Simulation summary

monoclinic yttrium oxyorthogermanate (20-1)/rhombohedral RbErO₂(0001) heterostructure by r2SCAN+rVV10 with HSE06 band edges (remark: 4f levels left out) => barrier height for holes going from Y₂GeO₅ to RbErO₂ -4.48 eV, barrier height for electrons going from RbErO₂ to Y₂GeO₅ -3.71 eV
hexagonal tungsten disulfide (0001)/monoclinic arsenic trisulfide (010) heterostructure by r2SCAN+rVV10 with HSE06 band edges => barrier height for holes going from WS₂ to As₂S₃ 0.777 eV, barrier height for electrons going from As₂S₃ to WS₂ -0.424 eV